crystal & symmetry & system & method & remark & result \\
\hline
rhombohedral HfTa$_{2}$NbC$_{3}$ & R3m & - & DFT (PBEsol) & - & density of states within about 0.2 eV of the Fermi level 0.644 states/eV per atom \\
LiFe3C & Pm-3m & - & r2SCAN meta-GGA & - & magnetic moment 1.56 μB/atom \\
ScPtCu2 & P4/mmm & - & r2SCAN+SOC & - & density of states within about 0.2 eV of the Fermi level 0.594 states/eV per atom \\
orthorhombic CIN & Pmmn & - & r2SCANh & - & calculated band gap 5.24 eV \\
orthorhombic K$_{2}$PdS$_{2}$ & Pbam & - & DFT (PBEsol) & doubtful & electron effective mass 0.90 m_e \\
monoclinic MgK$_{2}$SiTeSe$_{3}$ & Cm & at the lattice parameters of MgTl$_{2}$SiTeSe$_{3}$ & PBEsol+SOC & - & electron effective mass 0.46 m_e \\
body-centered cubic Mo & - & - & M06-SX & - & density of states within about 0.2 eV of the Fermi level 0.371 states/eV per atom; mean Fermi velocity 10.99 10⁵ m/s \\
BeAg2SnTe4 & Ama2, orthorhombic & - & DFT (PBEsol) & - & energy relative to the I-42m order 14.84 meV/atom \\
Li7Ni3 & C2/m & - & DFT (PBEsol) & - & calculated band gap 0.00 eV \\
hexagonal Y$_{3}$Ni$_{2}$Ag$_{3}$ & P$\bar{6}$2m & - & OFR2 & - & calculated band gap 0.00 eV \\
tetragonal Pb$_{2}$SnZnTe$_{4}$ & P4/mmm & at p = 4 GPa & DFT (PBEsol) & - & density of states within about 0.2 eV of the Fermi level 0.222 states/eV per atom \\
TiZr2Cu & P4mm & - & PET-MAD-S 1.6 (machine-learned potential) & - & lowest optical phonon at the zone centre (negative if imaginary) 116.5 cm⁻¹ \\
triclinic CuAgCdGeSe$_{2}$Te$_{2}$ & P1 & +1% [010] uniaxial strain & r2SCAN meta-GGA & - & lattice constant a 6.065 Å; lattice constant b 6.167 Å; lattice constant c 7.222 Å; density 5.820 g/cm³; mean distance to the nearest neighbour 2.513 Å; shortest distance from Ag to its first shell of neighbours 2.624 Å \\
orthorhombic LaNiO$_{3}$ & Imma & - & HSE06 hybrid DFT & - & density of states within about 0.2 eV of the Fermi level 0.186 states/eV per atom \\
VNi6Si & P4/mmm & - & DFT (PBEsol) & - & volume 10.6 Å³/atom \\
monoclinic PbGe$_{7}$SeTe$_{7}$ & Cm & uniaxially strained by -4.5% along [100], zero transverse strain & r2SCAN meta-GGA & - & mean distance to the nearest neighbour 2.778 Å; shortest distance from Pb to its first shell of neighbours 3.066 Å; longest distance from Pb to its first shell of neighbours 3.281 Å \\
orthorhombic Bi$_{2}$TeO$_{6}$ & Aea2 & - & HSE06 hybrid DFT & - & calculated smallest direct gap 2.776 eV \\
Y4AsSb2Se & Imma & Imma order with 46% unlike pairs & r2SCAN meta-GGA & - & density 5.780 g/cm³; mean distance to the nearest neighbour 2.965 Å; lattice constant a 8.472 Å; lattice constant b 8.511 Å; lattice constant c 12.00 Å \\
Nb8Rh & I4/mmm & - & MACE-MPA-0 (machine-learned potential) & - & bulk modulus 199 GPa \\
Cr2Co3Ir3 & Fmmm & +1.5% uniaxial strain along [100] & DFT (PBEsol) & doubtful & longest distance from Cr to its first shell of neighbours 2.581 Å; mean transverse strain -0.370 % \\
monoclinic Hf$_{2}$TiO & Cc & at the lattice parameters of Hf$_{2}$ZrO & PBEsol+DMFT & - & calculated band gap 0.00 eV \\
RhPd4Zn5 & P4/mmm & - & SCAN & - & density of states within about 0.2 eV of the Fermi level 0.260 states/eV per atom \\
orthorhombic YMnFeSi$_{2}$ & F222 & at p = 12 GPa & DFT-LDA & - & magnetic moment 0.42 μB/atom \\
PdB2F8 & C2/m & - & HSE06 hybrid DFT & doubtful: a missing or small moment may come from starting with too little spin, or none & calculated band gap 2.51 eV \\
HfZrTi2Te8 & P2/m & - & rev-vdW-DF2 & - & volume 28.2 Å³/atom \\
PtTa2Te6 & C2/m & at 1 GPa & OFR2 & - & calculated band gap 0.00 eV \\
monoclinic Co$_{2}$NiCu & P2$_{1}$/m & -3% [100] uniaxial strain & r2SCAN meta-GGA & - & volume 10.8 Å³/atom \\
Ta2TiWCo8 & P-4m2 & - & r2SCAN meta-GGA & - & volume 12.6 Å³/atom \\
tetragonal AgSbH$_{6}$ & P4/mmm & P4/mmm site ordering, fraction of unlike pairs = 33% & SOGGA & - & volume 13.0 Å³/atom \\
monoclinic Ru$_{3}$Rh$_{2}$Co$_{2}$ & C2/m & - & MACE-MPA-0 (machine-learned potential) & without LO-TO splitting & highest zone-center phonon 214 cm-1 \\
rhombohedral Na$_{2}$ZnSnCl$_{6}$ & R3 & - & GW (G₀W₀@HSE06) & - & calculated band gap 4.93 eV \\
BaFeRhO6 & P312 & - & DFT (PBEsol) & doubtful & volume 13.7 Å³/atom \\